First-principles data

Si(100)-(2×1), with one Cl on each dimer atom, etch step (*Si)2(*SiCl)Si• + BCl3(g) → (*Si)2(*SiCl)SiCl + BCl2(g) (the dangling bond taking Cl from BCl3), 1.18 nm² cell by transition-state theory on HSE06-D3(BJ)//r2SCAN+rVV10 with a CCSD(T) cluster correction (remark: this method missed its lab check on barriers; semilocal DFT tends to lower or remove radicals' barriers; the products lie above the transition state) => log10 of the rate per vacant site in s⁻¹ for barrier crossing from the gas phase, 1 Torr and 25 °C -13.7, log10 of the rate per vacant site in s⁻¹ for barrier crossing from the gas phase, 1 Torr and 250 °C -6.8, log10 of the rate per vacant site in s⁻¹ for barrier crossing from the gas phase, 1 Torr and 600 °C -2.9, log10 of the rate coefficient in s⁻¹ for crossing the activation barrier from the adsorbed state, 25 °C -7.9, log10 of the rate coefficient in s⁻¹ for crossing the activation barrier from the adsorbed state, 250 °C 0.9, log10 of the rate coefficient in s⁻¹ for crossing the activation barrier from the adsorbed state, 600 °C 5.7